DFT results

Within PBEsol, Be2Zn2STe3 [R3m] is found to have a V/N of 23 Å^3/atom.

Within r²SCAN-L, ZrPdAuIn [F-43m] is found to have an E_f of -0.6 eV atom⁻¹.

Within r2SCAN, BaOsF6 [R-3] is found to have an E_f of -2.8 eV atom⁻¹.

Within HSE06, Au6Sn5 [C2/c] is found to have a N(E) within ~0.4 eV of E_F of 0.321 states/eV per atom.